crystal	space group	system	functional	remark	substitution energy [eV]
CuAu2Te4	C2/m	Se_{Te} (7-fold site), 1 out of 16	PET-OMat-S (machine-learned potential)	-	0.1
Hf2Cr3Si	P63/mmc	Nb_{Hf}, 1 out of 12	SevenNet-0 (machine-learned potential)	-	0.1
CdGeN2	I-42d	Ga substituting for Cd, 1 in 10	LAK	doubtful: it includes the strain energy of another functional's geometry	0.2
La3SnO2	I4/mmm	N_{O}, 1 out of 10	MACE-MPA-0 (machine-learned potential)	-	3.0
SrTi4O8	R-3m	Y substituting for Sr, 1 in 4	DFT-LDA	doubtful: it includes the strain energy of another functional's geometry	-0.2
GaB4P4Sb	I-4	C substituting for P, 1 in 16	DFT (PBEsol)	-	2.2
K2HgSiTe4	I-42m	Au substituting for Hg, 1 in 4	DFT-LDA	doubtful: it includes the strain energy of another functional's geometry	1.0
chalcopyrite CdSiAs2	-	Ni_{Si}, 1 out of 10	hybrid DFT (HSE06)	doubtful: it includes the strain energy of another functional's geometry	2.1
InGa3N2Sb2	C2	Zn_{In}, 1 out of 4	GAM	-	0.2
ScAlN2	C2/m	P substituting for N (site 1 of 4), 1 in 16	DFT (PBEsol)	-	4.2
SiO2	Pmma	N_{O} (site 2 of 4), 1 out of 24	hybrid DFT (HSE06)	-	5.4
Fr2NaAsBr6	Fm-3m	P_{As}, 1 out of 4	OFR2	-	0.8
Ti5C4O	R-3m	Cl_{C} (site 1 of 2), 1 out of 16	DFT (r2SCAN)	-	1.3
In2S3	R-3c	Fe_{In}, 1 out of 16	r²SCAN+rVV10	doubtful: it includes the strain energy of another functional's geometry	1.2
La3Ga3Al	P-1	Sr_{La} (next to 4 Al and 7 Ga), 1 out of 12	hybrid DFT (HSE06)	-	0.7
Sc2RuZn4	P4/nmm	Y_{Sc} (10-fold site), 1 out of 8	vdW-DF2	-	0.6